LuBi3O4Se2 in Cm was studied in HSE06+D3, where its computed VBM–CBM gap equals 2.1 eV. Ca2RuH4 in I4/mmm was studied in r2SCANh, where its computed VBM–CBM gap equals 0.4 eV.